Simulation summary

| Compound | Symmetry | Method | Remark | Result |
|---|---|---|---|---|
| SrIrN | #131 | r2SCAN | - | V/N 18.6 A^3/atom |
| Pb2DySbO6 | R3 | HSE06 | 4f levels left out | calculated smallest valence-to-conduction band separation at the same k-point 4.09 eV |